First-principles data

crystal, symmetry, system, functional, remark, result
"Si(111), with one H on each top Si atom", -, "O atom (in C5H3F6O2; bonded to H and C; donating an H bond to O) of reacted hexafluoroacetylacetone (enol) (turned into C5H3F6O2 (with H from the slab, on Si)), coverage 0.87 per nm²", r²SCAN ΔSCF on r²SCAN+rVV10 geometries, not checked against measurements; other products may be lower, core-level O 1s binding-energy shift (relative to O bonded to H and C in gaseous Hhfac) -2.22 eV; initial-state part of the O 1s shift (relative to O bonded to H and C in gaseous Hhfac) -1.13 eV; final-state (screening) part of the O 1s shift (relative to O bonded to H and C in gaseous Hhfac) -1.09 eV
HfSiO4 on Si(001), -, O atom (bonded to 1 Si at 1.64 Å and 2 Hf at 2.09 to 2.31 Å; 1.0 Å into the amorphous HfSiO4 from the interface) in a stack, HSE06 ΔSCF, atoms' shifts narrowly missed their lab check; one small model of the interface, O 1s chemical shift from the average binding energy in the bulk-like region of the amorphous HfSiO4 -0.14 eV
amorphous Al2O3 on amorphous In3GaZn2O8, -, "O atom (bonded to 1 H at 0.98 Å, 1 Zn at 1.99 Å and 1 In at 2.15 Å; bonded to the added H; 1.5 Å into the amorphous In3GaZn2O8 from the interface) at an O vacancy with added 2 H (charge +4; 2.0 Å into the amorphous In3GaZn2O8 from the interface) in a stack", PBEsol ΔSCF on HSE06 geometries, atoms' shifts narrowly missed their lab check; one small model of the interface; includes a wider rearrangement of the stack; the passivant doesn't stay bonded at the defect; a final state kept from drawing electrons into an empty level, ΔE_B(O 1s) referenced to the average line position inside the a-In3GaZn2O8 layer without the defect 1.91 eV; ΔE_init(O 1s) relative to the mean binding energy inside defect-free a-In3GaZn2O8 1.10 eV; final-state contribution to the O 1s core-level shift relative to the mean line inside defect-free amorphous In3GaZn2O8 0.81 eV
quartz (silica), "P3_221, #154", "Al substitutional on Si next to an As substitutional on Si, charge 0, atom: O with 1 As at 1.64 Å and 1 Al at 1.81 Å, 1.6 Å from the defect", HSE06 ΔSCF on r²SCAN geometries, such values missed their lab check, binding-energy shift of the O 1s photoemission peak from its position in the defect-free material 0.26 eV
SiO2/4H-SiC structure with polar interfaces, -, O atom (bonded to 2 Si at 1.60 to 1.61 Å with an angle of 144°; 5.6 Å into the amorphous SiO2 from the interface at the Si face (0001) of 4H-SiC) in a stack, PBEsol ΔSCF on HSE06 geometries, atoms' shifts narrowly missed their lab check; one small model of the interface, O 1s chemical shift from the average binding energy in the bulk-like region of the amorphous SiO2 0.03 eV; initial-state component of the oxygen 1s chemical shift from the mean peak position inside the amorphous SiO2 -0.07 eV; final-state part of the O 1s CLS (vs. a-SiO2 interior mean) 0.10 eV
"indium zinc oxide (amorphous, 1 In per 2 Zn)", -, "O atom (neighbours Zn at 2.00 Å (which has 4 O), In at 2.09 Å (5 O), In at 2.21 Å (6 O), Zn at 2.33 Å (5 O)), pristine structure from quench run 1", HSE06 ΔSCF on r²SCAN geometries, not checked against measurements; a learned potential made the glass, O 1s core-level binding energy shift relative to the O average in the defect-free film -0.30 eV
beta-silicon nitride, -, "O substitutional on N next to an O substitutional on N, charge 0, on the N site with 3 Si at 1.73 to 1.74 Å, atom: O with 2 Si at 1.63 to 1.66 Å, part of the defect", HSE06 ΔSCF on r²SCAN geometries, such values missed their lab check, ΔE_B(O 1s) relative to O_N (q = +1) -2.09 eV
amorphous In-Ga oxide (In:Ga = 1:5), -, "O atom (neighbours Ga at 1.82 Å (which has 4 O), Ga at 1.88 Å (4 O), Ga at 2.04 Å (4 O); 2.3 Å from the defect) at an O vacancy (charge 0; the missing O was bonded to 3 Ga; nearest metals Ga at 1.5 Å, Ga at 1.6 Å, Ga at 2.2 Å, Ga at 3.5 Å and Ga at 3.9 Å)", LAK ΔSCF on r²SCAN geometries, not checked against measurements; a learned potential made the glass, O 1s core-level binding energy shift relative to the O average in the defect-free film 0.05 eV